With r2SCAN, we obtain for the (112) Na<sub>2</sub>DyTcO<sub>6</sub> surface (space group P2<sub>1</sub>/c, No. 14) (remark: perhaps lowered by a distortion) a surface energy of 0.8 J/m2.

Calculations on the (0001) LiPrCo<sub>26</sub>Ni<sub>14</sub>Al<sub>4</sub>B<sub>12</sub> surface (space group R3m, No. 160) with RPBE yield a surface energy of 1.7 J/m2.